Simulation summary

| compound | system | method | remark | result |
|---|---|---|---|---|
| protonolysis reaction WH₂(CH₃)₄(g) + H₂(g) → WH₃(CH₃)₃(g) + CH₄(g) | - | transition-state theory with Eckart tunneling on CCSD(T)//ωB97X-D3(BJ) | the same calculation in ωB97M-V missed its lab check on rates; its basis overbinds saddles with such heavy atoms, so the barrier is probably too low | base-10 logarithm of the limiting high-pressure rate constant k∞ in cm³ molecule⁻¹ s⁻¹ at 100 °C -19.6; base-10 logarithm of the limiting high-pressure rate constant k∞ in cm³ molecule⁻¹ s⁻¹ at 200 °C -18.2; base-10 logarithm of the limiting high-pressure rate constant k∞ in cm³ molecule⁻¹ s⁻¹ at 300 °C -17.2; base-10 logarithm of the limiting high-pressure rate constant k∞ in cm³ molecule⁻¹ s⁻¹ at 400 °C -16.5 |
| Ga₂O₃ (amorphous) | O atom (bonded to 3 Ga at 1.86 to 2.02 Å) (the higher in coupling of 2 such), defect-free, melt-quenched sample 6 | r²SCAN with semicore states | such values missed their lab check; a learned potential made the glass | oxygen-17 quadrupolar coupling C_Q 5.93 MHz |
| interstitial B inside the layer in free-standing monolayer InSe | - | dielectric-dependent range-separated hybrid r²SCAN | the defect holds the carrier little better than the perfect sheet does; such values missed their lab check | trap level Et − Ev (2+/+) 0.02 eV; trap depth Ec − Et (2+/+) 3.16 eV; defect level ε(+2/+1) with respect to the vacuum level -6.93 eV |
| β-Si3N4(0001) with 6.0 NH2 and 6.0 NH per nm² | reaction N-H* + Sn(iPr)(NMe2)3 → N-Sn(iPr)(NMe2)2* + HNMe2 (first ligand exchange), 1.50 nm² cell | transition-state theory on HSE06-D3(BJ)//r²SCAN+rVV10 with a ωB97M-V cluster correction | r2SCAN+rVV10 missed its lab check on barriers | log10 surface reaction rate constant (s⁻¹, from the adsorbed state, 100 °C) -2.6; log10 surface reaction rate constant (s⁻¹, from the adsorbed state, 200 °C) 0.6; log10 surface reaction rate constant (s⁻¹, from the adsorbed state, 300 °C) 2.7; log10 surface reaction rate constant (s⁻¹, from the adsorbed state, 400 °C) 4.1 |